DFT results

TS3 of aqueous W-O bond cleavage in WO2(OH)-OWO2OH (a WO3 cluster model) by H2O2 with its O-O bond intact (3 further explicit waters, etchant at 1 mol/L, a path on which the metal first binds the new group; at this point: W-O breaks and H transfer) was studied in B3LYP-D4/C-PCM, where its distance between the central W and the leaving O equals 1.919 Å and its magnitude of the imaginary wavenumber equals 470 1/cm.